Compound	Space group	Functional	Remark	Formation energy [eV/atom]
MgZrO3	R-3c	LAK	doubtful: it includes the strain energy of another functional's geometry	-3.36
KFe2S2	I4/mmm	r2SCAN meta-GGA	-	-0.59
PbSe3Sn3Te	No. 38	r2SCAN meta-GGA	-	-0.43
ordered CdS0.25Te0.75	No. 160	MACE-MPA-0 (machine-learned potential)	-	-0.49